Calculated properties

[r²SCAN+rVV10] SiO₂(101) (α-cristobalite, 4.9 single silanols/nm²), band of the bend of OH bonded to Si (mixed with the motion of the slab's own bonds; Si-O stretch of OH bonded to Si; the higher in wavenumber of 2 such; 3 modes per cell) at the reacting site before the step O-H* + Mo(NtBu)2(NMe2)2 → O-Mo(NtBu)2(NMe2)* + HNMe2, 1.6 nm² per periodic cell (remark: such values missed their lab check in r2SCAN+rVV10): harmonic wavenumber of the band's lowest mode = 955 cm-1, harmonic wavenumber of the band's highest mode = 983 cm-1
[r²SCAN+rVV10] hydroxylated α-Al₂O₃(0001) surface with 15.3 bridging OH groups per nm², band of the bend of OH bonded to two Al (the 2nd highest in wavenumber of 3 such; 2 modes per cell) at the reacting site after the step O-H* + SiMe3(NMe2) → O-SiMe3* + HNMe2, 1.4 nm² per periodic cell (remark: such values missed their lab check in r2SCAN+rVV10; the product may have lower forms; less sure, as it couples to atoms that were held): harmonic wavenumber of the band's lowest mode = 806 cm-1, harmonic wavenumber of the band's highest mode = 835 cm-1
[r²SCAN+rVV10] β-Si3N4(0001) with 6.0 NH2 and 6.0 NH per nm², band of the skeletal bend at CH bonded to two C and Hf (the lower in wavenumber of 2 such; 2 modes per cell) at the reacting site after the step N-H* + HfCp(NMe2)3 → N-Hf(C5H5)(NMe2)2* + HNMe2, 1.5 nm² cell (remark: such values missed their lab check in r2SCAN+rVV10; the product may have lower forms): harmonic wavenumber of the band's lowest mode = 631 cm-1, harmonic wavenumber of the band's highest mode = 635 cm-1
[r²SCAN+rVV10] Si(100)-(2×1), with one OH and one H on each dimer, and every OH on the same side of the row, band of the antisymmetric C-H stretch of CH3 bonded to Si (6 modes per cell) at the reacting site after the step O-H* + SiMe3(NMe2) → O-SiMe3* + HNMe2, 1.2 nm² cell (remark: the product may have lower forms): harmonic wavenumber of the band's lowest mode = 3088 cm-1, harmonic wavenumber of the band's highest mode = 3108 cm-1
[r²SCAN+rVV10] bare m-HfO₂(1̄11), band of the symmetric C-H stretch of CH3 bonded to Si (3 modes per cell) at the reacting site after the step SiMe3(NMe2) → SiMe3* + NMe2*, 1.3 nm² per periodic cell (remark: such values missed their lab check in r2SCAN+rVV10; the product may have lower forms): harmonic wavenumber of the band's lowest mode = 3004 cm-1, harmonic wavenumber of the band's highest mode = 3009 cm-1
[r²SCAN+rVV10] Ge(100)-(2×1), with one OH and one H on each dimer, and every OH on the same side of the row, band of the bend of GeH bonded to three Ge (2 modes per cell) at the reacting site before the step O-H* + Hf(NMe2)4 → O-Hf(NMe2)3* + HNMe2, 1.3 nm² cell: harmonic wavenumber of the band's lowest mode = 530 cm-1, harmonic wavenumber of the band's highest mode = 555 cm-1
[r²SCAN+rVV10] hydroxylated wurtzite ZnO(101̄0) slab bearing 3.0 terminal OH groups, 3.0 bridging OH groups and 3.0 H₂O molecules per square nanometer, band of the bend of OH bonded to three Zn (mixed with the wag of OH2 bonded to Zn; the lower in wavenumber of 2 such; 4 modes per cell), 1.3 nm² per periodic cell (remark: such values missed their lab check in r2SCAN+rVV10): harmonic wavenumber of the band's lowest mode = 1012 cm-1, harmonic wavenumber of the band's highest mode = 1028 cm-1
[r²SCAN+rVV10] hydrogen-covered (100) face of Si₀.₅Ge₀.₅ (2×1 phase, one H bound to each dimer atom), band of the umbrella of CH3 bonded to Si (3 modes per cell) at the reacting site after the step Si-H* + SiMe3(NMe2) → Si-SiMe3* + HNMe2, 1.2 nm² per periodic cell (remark: one random arrangement of the alloy; the product may have lower forms): harmonic wavenumber of the band's lowest mode = 1255 cm-1, harmonic wavenumber of the band's highest mode = 1267 cm-1, harmonic wavenumber (as seen by a field normal to the surface) = 1262 cm-1, harmonic wavenumber (as seen by a field parallel to the surface) = 1256 cm-1
[r²SCAN+rVV10] GaN(0001) with 0.75 ML OH and 0.25 ML H₂O on the top-layer Ga atoms, band of the O-H stretch of hydrogen-bonded OH2 bonded to Ga (the 4th highest in wavenumber of 5 such; 2 modes per cell), 1.0 nm² per periodic cell (remark: the slab has an unscreened polarization field): harmonic wavenumber of the band's lowest mode = 2786 cm-1, harmonic wavenumber of the band's highest mode = 2796 cm-1
[r²SCAN+rVV10] TiN(111), with a full layer of NH in the places of the next N, band of the skeletal bend at NH bonded to three Ti (mixed with the antisymmetric Ti-N stretch of NH bonded to three Ti; Ti-N stretch of NH bonded to three Ti; 21 modes per cell), 0.9 nm² per periodic cell (remark: such values missed their lab check in r2SCAN+rVV10; an idealized termination; less sure, as it couples to atoms that were held): harmonic wavenumber of the band's lowest mode = 418 cm-1, harmonic wavenumber of the band's highest mode = 514 cm-1
[r²SCAN+rVV10] hydroxylated monoclinic ZrO₂(1̄11) (bridging OH density 4.5 nm⁻²), band of the symmetric C-H stretch of CH3 bonded to Si (3 modes per cell) at the reacting site after the step O-H* + SiMe3(NMe2) → O-SiMe3* + HNMe2, 1.3 nm² per periodic cell (remark: such values missed their lab check in r2SCAN+rVV10; the product may have lower forms): harmonic wavenumber of the band's lowest mode = 2998 cm-1, harmonic wavenumber of the band's highest mode = 3008 cm-1
[r²SCAN+rVV10] Co(0001), with a full layer of H in fcc hollows, band of the up-and-down vibration of H bonded to three Co (mixed with the in-plane vibration of H bonded to three Co; 16 modes per cell), 0.8 nm² per periodic cell (remark: such values missed their lab check in r2SCAN+rVV10): harmonic wavenumber of the band's lowest mode = 1112 cm-1, harmonic wavenumber of the band's highest mode = 1187 cm-1
[r²SCAN+rVV10] bare Ru(0001), band of the bend of CH bonded to two C and Ru (the 6th highest in wavenumber of 7 such; 2 modes per cell) at the reacting site after the step aniline → NHPh* + H* (aniline dissociates at a bond to H), 1.0 nm² cell (remark: such values missed their lab check in r2SCAN+rVV10; the product may have lower forms): harmonic wavenumber of the band's lowest mode = 872 cm-1, harmonic wavenumber of the band's highest mode = 885 cm-1
[r²SCAN+rVV10] fluorinated β-Ga2O3(010), with 2.9 terminal F and 8.7 bridging F per nm², band of the antisymmetric Ga-F stretch of F bonded to two Ga (mixed with the skeletal bend at Ga bonded to two F and three O; 4 modes per cell), 1.4 nm² per periodic cell (remark: such values missed their lab check in r2SCAN+rVV10; noisy force constants): harmonic wavenumber of the band's lowest mode = 542 cm-1, harmonic wavenumber of the band's highest mode = 552 cm-1